Relaxed structures from a DFT study of B on Ga's site at the perfect screw dislocation in GaAs (F-43m)

They can include metastable forms and reference structures, such as a clean host or a free molecule. Learned potentials proposed many of the starting structures, and made any amorphous part.

The defect in the dipole's cell (As288BGa287), relaxed in r2SCAN:
576
Lattice="21.2493 -19.6576 2.0034 20.655 19.6576 -2.0062 0 0 16.0337" pbc="T T T"
Ga 30.108 10.223 -0.973
As 27.78 9.451 -0.76
Ga 13.839 6.892 -0.679
As 13.842 9.347 -0.748
As 25.466 6.181 -0.569
Ga 16.156 10.179 -0.597
Ga 23.124 10.26 -0.569
As 16.153 12.634 -0.557
Ga 25.431 13.551 -0.592
As 18.51 6.125 -0.507
Ga 20.821 6.965 -0.49
As 20.81 9.421 -0.53
As 23.114 12.716 -0.505
Ga 18.462 13.475 -0.47
Ga 18.541 3.672 -0.365
As 18.438 15.929 -0.319
Ga 20.737 16.783 -0.291
Ga 40.724 0.402 0.029
As 20.656 19.232 -0.025
Ga 5.787 0.48 0.114
B 29.952 0.582 0.109
As 25.75 -3.603 0.382
Ga 14.125 -2.957 0.38
As 5.687 2.921 0.386
Ga 35.989 3.617 0.442
Ga 28.081 -2.74 0.476
As 33.681 2.758 0.635
Ga 8.003 3.695 0.62
As 11.855 -3.886 0.692
As 8.009 6.162 0.732
As 30.406 -6.944 0.83
Ga 11.812 -6.303 0.772
Ga 31.287 6.936 0.902
As 10.335 9.403 0.98
As 31.292 9.397 0.979
As 9.462 -6.978 1.119
Ga 10.329 6.941 1.06
Ga 32.713 -6.141 1.196
As 28.949 6.215 1.191
Ga 12.665 10.178 1.209
As 32.698 -3.657 1.286
As 12.727 2.784 1.329
Ga 28.938 3.791 1.284
Ga 26.62 10.267 1.289
As 15.016 6.094 1.373
Ga 24.303 6.997 1.444
As 17.323 9.38 1.426
As 24.297 9.452 1.419
As 26.619 12.731 1.363
Ga 14.98 13.45 1.432
Ga 7.04 -2.772 1.53
Ga 15.031 3.635 1.518
As 21.991 6.156 1.521
Ga 17.331 6.924 1.474
Ga 19.636 10.218 1.476
As 19.623 12.673 1.53
Ga 21.934 13.514 1.525
As 4.739 -3.645 1.588
Ga 35.031 -2.924 1.588
As 26.647 2.915 1.574
As 10.713 -0.57 1.659
As 19.712 2.851 1.676
Ga 22.013 3.701 1.658
As 21.896 15.966 1.686
As 34.897 -0.482 1.924
As 24.393 -0.389 1.949
Ga 12.947 0.368 1.916
Ga 26.671 0.453 1.868
As 17.511 -0.452 2.02
Ga 2.28 0.436 2.008
Ga 19.807 0.404 1.963
Ga 37.22 0.377 2.015
As 6.955 -0.336 2.098
As 20.004 -16.806 2.297
Ga 22.308 -15.953 2.31
As 22.209 -3.685 2.278
Ga 17.574 -2.904 2.271
Ga 24.511 -2.828 2.312
As 22.284 -13.498 2.445
As 19.929 -6.985 2.438
Ga 22.24 -6.138 2.44
As 15.273 -3.754 2.401
As 37.169 2.816 2.398
Ga 4.533 3.73 2.408
Ga 17.626 -12.741 2.494
Ga 24.596 -12.66 2.516
As 17.622 -10.284 2.543
As 24.595 -10.2 2.544
Ga 19.936 -9.441 2.49
Ga 15.281 -6.209 2.537
Ga 30.073 0.599 2.544
As 15.31 -13.581 2.598
As 26.917 -6.898 2.599
As 29.291 -3.628 2.603
Ga 10.613 -2.918 2.612
Ga 26.908 -9.356 2.674
As 9.175 3.011 2.722
Ga 32.475 3.642 2.75
Ga 12.964 -9.486 2.758
As 12.971 -7.035 2.772
Ga 29.247 -6.096 2.777
As 32.479 6.104 2.84
Ga 30.114 10.238 3.036
Ga 9.075 0.606 3.068
As 11.522 6.11 3.134
As 33.917 -7.027 3.199
Ga 8.29 -6.106 3.188
As 30.14 2.957 3.201
Ga 11.524 3.641 3.228
Ga 13.84 6.922 3.336
Ga 27.793 6.981 3.259
As 13.829 9.385 3.269
As 27.791 9.442 3.261
As 8.315 -3.634 3.363
Ga 31.587 -2.909 3.352
As 25.469 6.189 3.442
Ga 16.15 10.192 3.414
Ga 23.122 10.251 3.44
Ga 25.428 13.542 3.408
As 18.503 6.114 3.502
Ga 20.816 6.957 3.516
As 20.807 9.413 3.478
As 16.14 12.648 3.453
As 23.112 12.707 3.502
Ga 18.452 13.484 3.543
As 36.218 -3.753 3.575
As 16.218 2.812 3.583
Ga 18.529 3.658 3.645
Ga 25.479 3.738 3.561
Ga 38.519 -2.906 3.703
Ga 3.543 -2.837 3.653
As 23.183 2.888 3.681
As 18.419 15.94 3.697
Ga 20.722 16.79 3.725
As 27.994 -0.316 3.819
Ga 23.272 0.439 3.942
As 38.451 -0.455 3.959
As 3.382 -0.397 3.997
As 20.986 -0.42 3.983
Ga 16.27 0.373 3.963
Ga 40.744 0.401 4.009
As 20.627 19.238 4.006
As 13.941 -0.483 4.067
Ga 5.651 0.437 4.079
Ga 33.9 0.359 4.065
As 31.65 -0.544 4.191
As 23.479 -16.772 4.29
Ga 18.826 -15.998 4.335
As 18.745 -3.724 4.288
Ga 21.047 -2.869 4.254
Ga 18.767 -6.178 4.437
As 25.702 -3.632 4.377
Ga 14.08 -2.929 4.387
Ga 28 -2.747 4.413
As 5.708 2.906 4.396
As 18.801 -13.542 4.476
As 25.761 -13.473 4.527
Ga 21.114 -12.696 4.459
As 21.107 -10.239 4.497
Ga 23.422 -9.396 4.532
As 16.457 -7.021 4.527
As 23.416 -6.938 4.469
Ga 35.979 3.633 4.465
Ga 14.147 -12.761 4.648
Ga 16.459 -9.475 4.565
Ga 25.732 -6.092 4.557
As 33.676 2.781 4.649
Ga 28.074 -12.652 4.697
As 14.148 -10.31 4.713
As 28.076 -10.199 4.702
As 11.747 -3.667 4.678
Ga 7.996 3.833 4.68
As 30.412 -6.965 4.848
Ga 11.761 -6.153 4.772
As 7.987 6.256 4.755
Ga 30.402 -9.42 4.932
Ga 31.286 6.935 4.905
As 10.337 9.416 4.992
As 31.29 9.395 4.984
As 9.453 -6.954 5.134
Ga 10.333 6.957 5.068
Ga 32.761 -6.292 5.199
As 28.975 6.125 5.217
As 32.804 -3.877 5.281
Ga 28.969 3.648 5.321
Ga 12.661 10.193 5.255
Ga 26.61 10.275 5.291
As 12.722 2.735 5.368
As 15.011 6.078 5.38
As 17.322 9.377 5.431
As 24.294 9.447 5.428
As 26.605 12.729 5.372
Ga 7.06 -2.814 5.504
Ga 15.029 3.612 5.535
As 21.988 6.155 5.528
Ga 17.328 6.918 5.483
Ga 24.299 6.992 5.454
Ga 19.637 10.217 5.483
As 19.627 12.674 5.535
Ga 14.976 13.449 5.458
Ga 21.94 13.517 5.531
As 4.746 -3.661 5.588
Ga 35.071 -2.957 5.598
As 26.644 2.916 5.569
Ga 9.04 0.554 5.676
As 19.711 2.85 5.68
Ga 22.012 3.702 5.662
As 21.907 15.973 5.688
Ga 26.778 0.477 5.807
As 35.131 -0.51 5.949
Ga 19.794 0.401 5.933
As 17.509 -0.46 5.964
As 6.83 -0.392 6.029
As 24.464 -0.38 5.964
Ga 37.372 0.374 6.03
Ga 12.856 0.328 6.132
Ga 2.27 0.435 6.057
As 20.007 -16.809 6.302
Ga 22.309 -15.961 6.314
As 22.217 -3.68 6.295
Ga 17.566 -2.908 6.264
Ga 24.521 -2.822 6.327
As 15.266 -3.761 6.381
As 37.192 2.81 6.395
Ga 4.529 3.728 6.391
As 22.286 -13.505 6.452
Ga 17.631 -12.733 6.506
Ga 24.597 -12.663 6.526
Ga 19.939 -9.437 6.503
As 19.932 -6.98 6.452
Ga 15.28 -6.215 6.532
Ga 22.244 -6.136 6.452
As 15.317 -13.567 6.616
As 17.626 -10.276 6.557
As 24.589 -10.208 6.552
As 26.901 -6.926 6.601
As 29.219 -3.645 6.567
Ga 12.962 -9.485 6.734
Ga 26.907 -9.384 6.677
As 12.962 -7.03 6.72
As 9.17 2.869 6.654
Ga 29.218 -6.102 6.773
Ga 10.612 -3.018 6.825
As 31.623 -0.569 6.834
Ga 32.436 3.644 6.784
As 32.462 6.107 6.852
Ga 30.11 10.227 7.044
Ga 31.549 -2.991 7.146
As 10.7 -0.592 7.083
As 11.507 6.104 7.137
Ga 8.271 -6.114 7.208
Ga 11.48 3.641 7.204
Ga 27.782 6.997 7.233
As 33.906 -7.011 7.275
As 30.124 2.874 7.331
Ga 13.837 6.898 7.342
As 13.837 9.355 7.277
As 27.783 9.447 7.253
As 8.274 -3.656 7.402
As 25.47 6.175 7.444
Ga 16.154 10.183 7.423
Ga 23.127 10.258 7.448
Ga 25.435 13.546 7.425
As 18.513 6.123 7.51
Ga 20.825 6.962 7.527
As 20.812 9.418 7.487
As 16.148 12.638 7.464
As 23.116 12.715 7.512
Ga 18.458 13.478 7.55
As 36.205 -3.757 7.618
As 16.244 2.817 7.599
Ga 25.486 3.721 7.587
Ga 38.503 -2.907 7.731
Ga 3.558 -2.831 7.655
As 23.18 2.886 7.683
Ga 18.544 3.67 7.653
As 18.429 15.931 7.703
Ga 20.73 16.783 7.73
As 27.782 -0.387 7.939
Ga 33.774 0.327 7.855
Ga 23.242 0.436 7.92
As 38.432 -0.461 8.038
As 3.479 -0.386 8.012
As 20.945 -0.42 7.979
Ga 16.44 0.38 7.968
As 20.644 19.232 8.002
As 14.196 -0.505 8.056
Ga 40.716 0.399 8.055
Ga 5.784 0.48 8.133
As 23.471 -16.77 8.304
Ga 18.835 -15.99 8.342
As 18.726 -3.72 8.294
Ga 21.028 -2.868 8.258
Ga 29.992 0.553 8.283
Ga 18.755 -6.175 8.445
As 25.701 -3.655 8.393
Ga 14.127 -2.956 8.397
As 5.687 2.921 8.404
As 18.808 -13.538 8.484
As 25.763 -13.473 8.54
Ga 21.118 -12.697 8.465
As 21.109 -10.242 8.505
Ga 23.421 -9.402 8.542
As 16.443 -7.014 8.537
As 23.412 -6.947 8.481
Ga 28.013 -2.806 8.471
Ga 35.975 3.605 8.453
Ga 16.449 -9.472 8.574
Ga 25.726 -6.109 8.565
As 33.667 2.732 8.624
Ga 8.003 3.697 8.637
Ga 14.132 -12.747 8.657
Ga 28.071 -12.63 8.742
As 14.127 -10.284 8.722
As 28.076 -10.18 8.728
As 11.857 -3.885 8.709
As 8.008 6.164 8.749
As 30.399 -6.939 8.849
Ga 11.814 -6.3 8.79
Ga 30.408 -9.404 8.944
Ga 31.291 6.95 8.924
As 10.333 9.408 8.998
As 31.294 9.408 9
As 9.463 -6.975 9.136
Ga 10.329 6.945 9.078
Ga 32.698 -6.119 9.218
As 28.944 6.251 9.229
Ga 12.658 10.198 9.231
As 32.671 -3.627 9.316
As 12.728 2.784 9.345
Ga 28.944 3.833 9.304
Ga 26.625 10.257 9.309
As 15.017 6.093 9.389
As 17.324 9.379 9.442
As 24.3 9.448 9.435
As 26.622 12.724 9.381
Ga 7.042 -2.773 9.546
Ga 15.032 3.634 9.535
As 21.996 6.152 9.538
Ga 17.333 6.923 9.49
Ga 24.309 6.993 9.46
Ga 19.638 10.217 9.492
As 19.625 12.672 9.545
Ga 14.971 13.46 9.453
Ga 21.935 13.513 9.541
As 4.741 -3.649 9.604
Ga 35.011 -2.919 9.609
As 26.659 2.907 9.584
As 10.715 -0.571 9.677
As 19.717 2.849 9.694
Ga 22.02 3.696 9.676
As 21.897 15.965 9.701
As 34.841 -0.48 9.943
Ga 12.95 0.368 9.933
Ga 26.599 0.441 9.888
As 17.519 -0.452 10.039
As 24.338 -0.399 9.985
Ga 2.272 0.435 10.03
Ga 19.817 0.403 9.984
Ga 37.178 0.371 10.04
As 6.957 -0.337 10.114
As 20.001 -16.808 10.316
Ga 22.305 -15.955 10.329
As 22.196 -3.693 10.297
Ga 17.578 -2.903 10.29
Ga 24.495 -2.838 10.329
As 15.276 -3.752 10.419
As 37.155 2.812 10.414
Ga 4.532 3.73 10.426
As 22.282 -13.5 10.464
Ga 17.623 -12.746 10.511
Ga 24.594 -12.662 10.535
Ga 19.933 -9.446 10.508
As 19.923 -6.989 10.457
Ga 22.232 -6.145 10.458
As 15.307 -13.587 10.611
As 17.619 -10.287 10.56
As 24.592 -10.204 10.562
As 26.909 -6.903 10.616
Ga 15.284 -6.206 10.556
As 29.26 -3.621 10.615
Ga 10.614 -2.918 10.629
Ga 26.905 -9.359 10.693
As 9.175 3.012 10.738
Ga 12.968 -9.479 10.778
As 12.973 -7.029 10.791
Ga 29.238 -6.091 10.797
Ga 32.469 3.626 10.762
Ga 30.032 0.589 10.896
As 32.475 6.092 10.856
Ga 9.076 0.606 11.084
As 11.523 6.11 11.15
Ga 30.114 10.236 11.059
As 33.903 -7 11.227
Ga 8.292 -6.108 11.206
Ga 11.525 3.641 11.244
As 30.122 2.992 11.255
Ga 13.84 6.923 11.349
Ga 27.792 6.978 11.304
As 13.829 9.386 11.28
As 27.791 9.441 11.292
As 8.317 -3.636 11.38
Ga 31.535 -2.866 11.396
Ga 16.151 10.193 11.428
Ga 25.43 13.54 11.424
As 18.505 6.112 11.517
As 25.469 6.185 11.462
Ga 20.818 6.956 11.531
As 20.809 9.411 11.493
Ga 23.123 10.249 11.456
As 16.142 12.649 11.465
As 23.114 12.705 11.516
As 36.2 -3.743 11.6
As 16.22 2.81 11.598
Ga 25.49 3.734 11.573
Ga 18.454 13.485 11.556
Ga 38.503 -2.902 11.725
Ga 3.544 -2.839 11.668
As 23.191 2.886 11.702
Ga 18.532 3.656 11.661
As 18.421 15.94 11.708
Ga 20.723 16.79 11.739
As 27.902 -0.329 11.863
As 38.413 -0.452 11.99
As 3.384 -0.399 12.012
As 20.986 -0.42 12.018
Ga 16.272 0.371 11.98
Ga 23.273 0.439 11.991
Ga 40.717 0.399 12.033
As 20.628 19.238 12.016
As 13.943 -0.484 12.084
Ga 33.829 0.35 12.11
Ga 5.652 0.436 12.095
As 23.477 -16.773 12.309
As 18.746 -3.725 12.309
Ga 21.047 -2.87 12.278
Ga 18.815 -16.002 12.352
As 25.682 -3.64 12.398
Ga 14.081 -2.929 12.405
Ga 27.975 -2.761 12.439
As 31.582 -0.537 12.413
As 5.708 2.905 12.413
As 18.796 -13.545 12.495
As 25.761 -13.473 12.546
Ga 21.109 -12.7 12.476
As 21.103 -10.243 12.515
Ga 23.418 -9.4 12.549
As 16.456 -7.023 12.546
As 23.41 -6.942 12.488
Ga 18.766 -6.18 12.457
Ga 35.968 3.625 12.484
Ga 16.458 -9.479 12.582
Ga 25.724 -6.098 12.574
Ga 14.142 -12.769 12.661
Ga 28.075 -12.651 12.715
As 14.146 -10.316 12.731
As 28.076 -10.196 12.721
As 11.747 -3.667 12.696
As 33.661 2.769 12.67
Ga 7.997 3.832 12.697
Ga 11.761 -6.153 12.792
As 7.987 6.255 12.772
As 30.41 -6.957 12.866
Ga 31.28 6.915 12.93
Ga 30.402 -9.414 12.95
As 10.339 9.415 13.006
As 31.288 9.38 13.005
Ga 10.334 6.957 13.084
As 9.453 -6.956 13.155
Ga 32.75 -6.251 13.233
As 32.77 -3.823 13.332
As 28.975 6.099 13.268
Ga 12.664 10.19 13.266
Ga 26.607 10.28 13.313
As 12.721 2.734 13.383
Ga 28.976 3.607 13.395
As 15.012 6.076 13.392
As 17.323 9.376 13.444
As 24.293 9.447 13.446
As 26.602 12.733 13.392
Ga 7.061 -2.815 13.519
Ga 15.029 3.61 13.549
As 21.985 6.156 13.546
Ga 17.328 6.917 13.497
Ga 24.296 6.991 13.472
Ga 19.638 10.216 13.497
As 19.629 12.673 13.547
Ga 14.982 13.448 13.472
Ga 21.942 13.517 13.545
As 4.747 -3.663 13.602
Ga 35.054 -2.946 13.629
As 26.638 2.92 13.598
Ga 9.04 0.553 13.691
As 19.711 2.85 13.698
Ga 22.013 3.703 13.679
As 21.91 15.973 13.701
Ga 26.815 0.491 13.891
As 17.505 -0.461 13.985
As 35.06 -0.502 14.006
As 6.832 -0.393 14.044
As 24.496 -0.373 14.015
Ga 19.789 0.401 13.959
Ga 12.855 0.328 14.147
Ga 2.271 0.436 14.069
Ga 37.321 0.37 14.066
As 19.999 -16.81 14.319
Ga 22.304 -15.963 14.331
As 22.223 -3.676 14.319
Ga 17.564 -2.91 14.283
As 15.265 -3.765 14.4
Ga 24.528 -2.814 14.359
As 37.185 2.811 14.416
Ga 4.529 3.728 14.407
As 22.285 -13.506 14.469
Ga 17.624 -12.738 14.525
Ga 24.596 -12.663 14.544
Ga 19.938 -9.437 14.521
As 19.933 -6.98 14.472
Ga 22.247 -6.132 14.473
As 15.308 -13.576 14.633
As 17.623 -10.281 14.575
As 24.589 -10.207 14.569
As 26.9 -6.923 14.618
Ga 15.277 -6.219 14.551
As 29.203 -3.645 14.587
Ga 26.906 -9.382 14.696
As 12.96 -7.037 14.738
As 9.17 2.868 14.67
Ga 12.959 -9.494 14.752
Ga 29.217 -6.104 14.793
Ga 10.611 -3.018 14.843
Ga 32.392 3.552 14.817
As 32.431 6.04 14.873
As 10.698 -0.592 15.099
Ga 8.27 -6.114 15.226
Ga 31.501 -2.947 15.216
As 31.477 -0.47 15.156
Ga 11.48 3.64 15.219
As 11.508 6.103 15.153
As 33.913 -7.014 15.284
Ga 27.778 7.002 15.254
As 8.273 -3.656 15.42
As 30.086 2.635 15.425
As 36.215 -3.758 15.628
As 16.242 2.818 15.615
Ga 25.478 3.729 15.609
Ga 38.512 -2.908 15.744
Ga 3.56 -2.831 15.669
As 23.175 2.888 15.703
Ga 23.245 0.438 15.948
As 38.442 -0.461 16.043
As 3.482 -0.386 16.023
As 20.947 -0.419 16.001
As 28.039 -0.263 15.979
Ga 16.432 0.381 15.984
Ga 33.74 0.36 15.953
As 14.191 -0.506 16.072
As 23.471 -16.77 16.319
As 18.726 -3.722 16.312
Ga 21.028 -2.868 16.278
Ga 18.832 -15.991 16.36
As 18.808 -13.537 16.501
Ga 21.12 -12.692 16.481
As 21.116 -10.235 16.522
As 23.433 -6.926 16.498
Ga 18.751 -6.18 16.463
As 25.764 -13.473 16.556
Ga 16.438 -9.485 16.592
Ga 23.43 -9.387 16.559
As 16.438 -7.024 16.554
Ga 25.752 -6.073 16.583
Ga 14.108 -12.783 16.676
As 14.114 -10.311 16.739
As 28.077 -10.18 16.744
Ga 28.071 -12.631 16.758
Ga 30.41 -9.408 16.96
